Calculated properties

formula & symmetry & case & method & remark & result \\
\hline
stannite Cu$_2$ZnSiTe$_4$ & I$\bar{4}$2m & I$_{\mathrm{Te}}$, 1/16 substitution & PBEsol & - & calculated energy separation between the highest filled and lowest empty states 0.000 eV \\
Sc$_5$ZrIn$_4$ & P4/mmm & - & PBEsol & - & average volume per atom 21.9 Å³ per atom \\
Pt$_2$Pd$_3$Cu(1 1 0) & P4/mmm & film thickness 7.8 Å & r2SCAN & - & specific surface energy 1.83 J/m2 \\
Y$_2$IrPd$_3$Ga$_4$ & P$\bar{4}$m2 & V$_{\mathrm{Pd}}^{×}$ (4-fold site), 30 atoms per supercell & r2SCAN+SOC & - & density of electronic states g(E) within roughly 0.4 eV on either side of the Fermi level 0.522 states/eV per atom \\
Mg4La6BC & C2/m & - & mBEEF & doubtful: the average over energy may be far from the value at the Fermi level itself, and can even change the other way & density of electronic states g(E) within roughly 0.4 eV on either side of the Fermi level 0.873 states/eV per atom \\
Sr$_2$UCuAgS$_5$ & Cm & - & PBEsol & - & average volume per atom 21.7 Å³ per atom \\
Cr$_2$Ir$_2$C & C2/m & - & vdW-DF-C09 & - & density of electronic states g(E) within roughly 0.4 eV on either side of the Fermi level 0.780 states/eV per atom \\
TiWCrCo$_5$ & Amm2 & - & PBEsol & - & cell parameter a 4.098 Å; lattice constant b 5.063 Å; length of lattice vector c 8.754 Å; calculated density 10.57 g/cm^3; mean nearest-neighbour distance 2.451 Å; mean nearest-neighbour (NN) distance of chromium for a coordination number of 12 2.527 Å \\
Hf$_4$S$_7$Se & - & V$_{\mathrm{S}}^{×}$ (site 2 of 7) in a sheet, 36 atoms per supercell & HSE12 & doubtful & total spin magnetic moment of the cell 0.000 μ_B \\
Fe$_6$Co$_2$N & I4/mmm & - & PBEsol+DMFT & - & maximum PM-phase persistent d-shell moment 2.136 μ_B; highest instantaneous on-site magnetic moment of the d electrons 2.544 μ_B \\
Mn$_2$Al$_5$ & R$\bar{3}$m & Cr$_{\mathrm{Mn}}$, 1/8 substitution & PBEsol & - & cell parameter a 4.182 Å; length of lattice vector c 18.62 Å; average of the 11 shortest interatomic distances from the doping site 2.617 Å; volume change per atom 0.607 % \\
TaRu2 & I41/amd & (001) surface, 12.0 Å film & r2SCAN & - & density of electronic states g(E) within roughly 0.2 eV on either side of the Fermi level 0.861 states/eV per atom \\
MgNi4Zn & F-43m & neutral Ni-on-Zn antisite, 24-atom cell, from the pure elements & PBEsol & - & energy of formation 0.71 eV \\
IrPt$_3$(3 1 1) & Pm$\bar{3}$m & film thickness 11.7 Å & HSE06 & - & density of electronic states g(E) within roughly 0.2 eV on either side of the Fermi level 0.888 states/eV per atom \\
K$_3$H$_2$F(1 0 0) & Immm & film thickness 9.7 Å & r2SCAN+rVV10 & - & conduction band minimum below the vacuum level 0.46 eV \\
PtNi$_2$Sn$_4$ & R$\bar{3}$m & V$_{\mathrm{Sn}}^{×}$ (10-fold site), 28 atoms per supercell & r2SCAN & - & density of electronic states g(E) within roughly 0.4 eV on either side of the Fermi level 0.378 states/eV per atom \\
rock salt silver chloride(0 0 1) & - & film thickness 13.6 Å & TPSS & doubtful: it includes the strain energy of another functional's geometry & specific surface energy 0.10 J/m2 \\
AlSbSe$_4$ & C2/m & V$_{\mathrm{Se}}^{×}$ (next to 2 Al and 1 Sb), 36 atoms per supercell & rVV10 & - & density of electronic states g(E) within roughly 0.4 eV on either side of the Fermi level 0.426 states/eV per atom \\
Li$_2$SiTeSe$_2$ & Cmc2$_1$ & - & AK13 & doubtful & m$_e$* 1.20 m0 \\
magnesium metavanadate & C2/m & Mg$_{\mathrm{i}}^{×}$, 27 atoms per supercell & r2SCAN & - & calculated maximum bandgap in the neighbourhood of the Fermi energy 2.564 eV; calculated energy separation between the highest filled and lowest empty states 0.130 eV \\
BaRhB(1 0 0) & P4/nmm & film thickness 9.7 Å & r2SCAN+SOC & - & calculated bandgap energy 0.00 eV \\
In$_3$NAsSb & Cm & - & HSEsol & - & density of electronic states g(E) within roughly 0.4 eV on either side of the Fermi level 0.132 states/eV per atom \\
CdHgSTe & P3m1 & neutral Cd-on-Te antisite (site 3 of 3), 36-atom cell, from the pure elements & PBEsol & - & energy of formation 2.21 eV \\
Mn3N2 & R-3c & - & PET-OMat-S (machine-learned potential) & - & elastic constant C$_{44}$ 110.0 GPa; Hill-averaged Poisson ratio 0.248; polycrystalline longitudinal sound velocity 6.351 km s⁻¹; polycrystalline transverse sound velocity 3.677 km s⁻¹; Θ$_D$ (elastic) 579.6 K \\